DFT results

1. α-quartz SiO2 [P3221], N on O's site next to interstitial Cu, charge +1, spin 1/2, about C1 symmetry, nucleus: N with 2 Si at 1.68 Å and 1 Cu at 1.82 Å, part of the defect, 1.82 Å from the atom with the most spin: hybrid DFT (HSE06) net p spin on the atom (in its PAW sphere) 0.138 electrons